Crystal; Symmetry; System; Method; Result
Al4TeSe2S; P3m1; +1.5% biaxial strain in the (0001) plane; LDA; "total energy per atom referenced to zero strain 3.907 meV per atom; direction-averaged in-plane stress σip (positive for tension) 1.636 GPa"
WNbTe4; -; two-dimensional (2D) nanosheet; rSCAN; electron work function 5.05 eV
Ga5AlAs6; Pm; -; LDA; theoretical minimum direct energy gap 0.508 eV
HfZr3O8; I-42m; -; PET-OMat-S (machine-learned potential); volume per atom 11.5 Å^3/atom